Computed values

crystal  space group  functional  result
NaAgSrI₄  Imma  r²SCAN+rVV10  silver 4d occupation number per atom 10; Ag 4d-band center vs. VBM (occupied states) -2.33 eV; iodine 5p occupation number per atom 5.7; I 5p-band center vs. VBM (occupied states) -1.44 eV
La₂PtZn₄Ge₃  P-4m2  r2SCAN meta-GGA  zinc 3d occupation number per atom 9.9; normalized first moment of the occupied Zn 3d projected density of states about EF -7.76 eV; germanium 4s occupation number per atom 1.5; normalized first moment of the occupied Ge 4s projected density of states about EF -9.01 eV; germanium 4p occupation number per atom 3.5; normalized first moment of the occupied Ge 4p projected density of states about EF -3.15 eV
Ta₆IrSb  Pm-3  r2SCAN meta-GGA  antimony 5p occupation number per atom 3.4; normalized first moment of the occupied Sb 5p projected density of states about EF -5.10 eV
PtRh₂Te₂  Ibam  r2SCAN meta-GGA  tellurium 5p occupation number per atom 3.9; normalized first moment of the occupied Te 5p projected density of states about EF -5.03 eV
YCoP  P63/mmc  r2SCAN meta-GGA  yttrium 4d occupation number per atom 2.1; normalized first moment of the occupied Y 4d projected density of states about EF -2.73 eV; cobalt 3d occupation number per atom 8.0; normalized first moment of the occupied Co 3d projected density of states about EF -1.67 eV; phosphorus 3p occupation number per atom 3.9; normalized first moment of the occupied P 3p projected density of states about EF -4.09 eV
Fr₂CoCrS₄  Fddd  r²SCAN+rVV10  cobalt 3d occupation number per atom 7.4; Co 3d-band center vs. VBM (occupied states) -3.27 eV; chromium 3d occupation number per atom 5.0; Cr 3d-band center vs. VBM (occupied states) -3.13 eV; sulfur 3p occupation number per atom 4.8; S 3p-band center vs. VBM (occupied states) -3.41 eV
Mn₄Pd₅Pt  C2/m  r2SCAN meta-GGA  manganese 3d occupation number per atom 5.4; normalized first moment of the occupied Mn 3d projected density of states about EF -3.19 eV; palladium 4d occupation number per atom 9.4; normalized first moment of the occupied Pd 4d projected density of states about EF -2.92 eV; platinum 5d occupation number per atom 9.2; normalized first moment of the occupied Pt 5d projected density of states about EF -3.15 eV
Rb₃NaTh₂S₆  C2/m  r²SCAN+rVV10  rubidium 4p occupation number per atom 6.0; Rb 4p-band center vs. VBM (occupied states) -9.69 eV; thorium 6d occupation number per atom 2.2; thorium 5f occupation number per atom 0.6; Th 5f-band center vs. VBM (occupied states) -0.51 eV; sulfur 3p occupation number per atom 4.9
La₂Ag₂Au  Amm2  r2SCAN meta-GGA  gold 5d occupation number per atom 9.6; normalized first moment of the occupied Au 5d projected density of states about EF -5.02 eV
Tl₂Hg₃Se₄  C2/c  r²SCAN+rVV10  thallium 6s occupation number per atom 1.9; Tl 6s-band center vs. VBM (occupied states) -4.37 eV; thallium 6p occupation number per atom 1.2; mercury 5d occupation number per atom 9.9; Hg 5d-band center vs. VBM (occupied states) -6.54 eV; selenium 4p occupation number per atom 4.7
CuAgAuZn  I-4m2  r2SCAN meta-GGA  zinc 3d occupation number per atom 10; normalized first moment of the occupied Zn 3d projected density of states about EF -7.78 eV
Cs₂H₂P₂O₇  C2/c  r2SCAN meta-GGA  cesium 5p occupation number per atom 6.0; Cs 5p-band center vs. VBM (occupied states) -5.81 eV; hydrogen 1s occupation number per atom 0.4; H 1s-band center vs. VBM (occupied states) -7.30 eV; phosphorus 3p occupation number per atom 1.1; P 3p-band center vs. VBM (occupied states) -4.96 eV
K₃PbIrO₆  R-3c  r2SCAN meta-GGA  iridium 5d occupation number per atom 6.2; Ir 5d-band center vs. VBM (occupied states) -4.46 eV; oxygen 2p occupation number per atom 4.9; O 2p-band center vs. VBM (occupied states) -2.83 eV
C₈H₉NO₉Zn  P-1  r²SCAN+rVV10  carbon 2p occupation number per atom 2.5; C 2p-band center vs. VBM (occupied states) -4.63 eV; oxygen 2p occupation number per atom 4.8; O 2p-band center vs. VBM (occupied states) -3.39 eV
Ti₆As₂O  C2/m  r2SCAN meta-GGA  titanium 3d occupation number per atom 2.9; normalized first moment of the occupied Ti 3d projected density of states about EF -1.68 eV; arsenic 4s occupation number per atom 1.5; normalized first moment of the occupied As 4s projected density of states about EF -12.29 eV; arsenic 4p occupation number per atom 3.8; normalized first moment of the occupied As 4p projected density of states about EF -4.40 eV
Y₂Rh₆P  Fm-3m  r2SCAN meta-GGA  yttrium 4d occupation number per atom 2.0; normalized first moment of the occupied Y 4d projected density of states about EF -2.56 eV; rhodium 4d occupation number per atom 8.3; normalized first moment of the occupied Rh 4d projected density of states about EF -2.48 eV; phosphorus 3p occupation number per atom 3.2; normalized first moment of the occupied P 3p projected density of states about EF -5.72 eV
Sc₅Ni₂Te₂  Pnma  r2SCAN meta-GGA  scandium 3d occupation number per atom 1.9; normalized first moment of the occupied Sc 3d projected density of states about EF -1.83 eV; nickel 3d occupation number per atom 8.8; normalized first moment of the occupied Ni 3d projected density of states about EF -2.19 eV; tellurium 5s occupation number per atom 1.7; normalized first moment of the occupied Te 5s projected density of states about EF -12.54 eV
YCuSnTe₂Se  Cmcm  r²SCAN+rVV10  tellurium 5s occupation number per atom 1.8; Te 5s-band center vs. VBM (occupied states) -11.10 eV; tellurium 5p occupation number per atom 4.5; Te 5p-band center vs. VBM (occupied states) -2.50 eV; selenium 4p occupation number per atom 4.7; Se 4p-band center vs. VBM (occupied states) -3.22 eV
YTiO3F  C2/m  r2SCAN meta-GGA  fluorine 2p occupation number per atom 5.6; F 2p-band center vs. VBM (occupied states) -3.31 eV
Ca₃Ir₄Ga₄  I-43m  r2SCAN meta-GGA  iridium 5d occupation number per atom 8.2; normalized first moment of the occupied Ir 5d projected density of states about EF -2.69 eV; gallium 4s occupation number per atom 1.4; normalized first moment of the occupied Ga 4s projected density of states about EF -6.70 eV; gallium 4p occupation number per atom 2.5; normalized first moment of the occupied Ga 4p projected density of states about EF -2.83 eV
MnCoAs₂  Pmc2₁  r2SCAN meta-GGA  arsenic 4p occupation number per atom 3.7; normalized first moment of the occupied As 4p projected density of states about EF -4.25 eV
CaAcZn₂  Fm-3m  r2SCAN meta-GGA  actinium 6d occupation number per atom 3.4; normalized first moment of the occupied Ac 6d projected density of states about EF -1.70 eV; actinium 5f occupation number per atom 0.5; normalized first moment of the occupied Ac 5f projected density of states about EF -1.35 eV; zinc 3d occupation number per atom 10; normalized first moment of the occupied Zn 3d projected density of states about EF -7.19 eV
Cr₂RhTe₆  P-31m  r²SCAN+rVV10  tellurium 5p occupation number per atom 4.2; normalized first moment of the occupied Te 5p projected density of states about EF -2.79 eV
SnBSe3  P1  r²SCAN+rVV10  tin 5s occupation number per atom 1.8; Sn 5s-band center vs. VBM (occupied states) -5.79 eV; tin 5p occupation number per atom 1.8; boron 2p occupation number per atom 2.3; selenium 4p occupation number per atom 4.2; Se 4p-band center vs. VBM (occupied states) -3.22 eV